First-principles data

At the DFT (PBEsol) level, MgSe$_4$Zn$_3$ (P$\bar{4}$m2) shows a lowest q = 0 optical phonon frequency ν$_{opt}$ (minus sign if imaginary) of 56.79 cm^-1, an average high-frequency dielectric constant of 6.654 and a mean long-wavelength refractive index of 2.580.
At the DFT (PBEsol) level, Ca$_2$Ga$_4$Li$_3$Ni (P$\bar{4}$m2) shows a lowest q = 0 optical phonon frequency ν$_{opt}$ (minus sign if imaginary) of 50.80 cm^-1.
At the PET-OMat-S (machine-learned potential) level, CoIrNi$_2$Si$_4$ (Pmm2) shows a lowest q = 0 optical phonon frequency ν$_{opt}$ (minus sign if imaginary) of 80.69 cm^-1.
According to r2SCAN meta-GGA, K$_2$O$_4$U (I4/mmm) (+3% biaxial strain in the (100) plane, other dimensions held) has a lowest q = 0 optical phonon frequency ν$_{opt}$ (minus sign if imaginary) of 86.95 cm^-1, an average high-frequency dielectric constant of 3.471 and a mean long-wavelength refractive index of 1.863.
At the HISS level, GeIrTi (P$\bar{6}$m2) shows a lowest q = 0 optical phonon frequency ν$_{opt}$ (minus sign if imaginary) of 119.7 cm^-1.
According to SevenNet-0 (machine-learned potential), CdHg$_3$Te$_8$Zn$_4$ (P3m1) has a lowest q = 0 optical phonon frequency ν$_{opt}$ (minus sign if imaginary) of 12.58 cm^-1.
According to DFT (PBEsol), BaCd$_2$P$_2$ (P$\bar{3}$m1) has a lowest q = 0 optical phonon frequency ν$_{opt}$ (minus sign if imaginary) of 67.25 cm^-1.
According to rVV10, CuGa$_2$S$_4$ (P$\bar{3}$m1) has a lowest q = 0 optical phonon frequency ν$_{opt}$ (minus sign if imaginary) of 33.97 cm^-1.
At the DFT (PBEsol) level, CuTe$_8$Ti$_4$ (F$\bar{4}$3m) shows a lowest q = 0 optical phonon frequency ν$_{opt}$ (minus sign if imaginary) of 68.06 cm^-1.
At the DFT-LDA level, CO$_2$ (P4$_2$/mnm) (at 6 GPa) shows a lowest q = 0 optical phonon frequency ν$_{opt}$ (minus sign if imaginary) of 171.8 cm^-1.
At the DFT (PBEsol) level, AgAlLiSc (F$\bar{4}$3m) shows a lowest q = 0 optical phonon frequency ν$_{opt}$ (minus sign if imaginary) of 183.0 cm^-1.
At the DFT (PBEsol) level, Al$_5$PRu$_6$ (Immm) shows a lowest q = 0 optical phonon frequency ν$_{opt}$ (minus sign if imaginary) of 120.5 cm^-1.